DFT results

r2SCAN run on RbPrS2 (space group R-3m) finished: maximum spin magnetic moment on a single atom = 1.863 μB
LDA run on MgRuO4 (space group I41/amd) finished: maximum spin magnetic moment on a single atom = 0.769 μB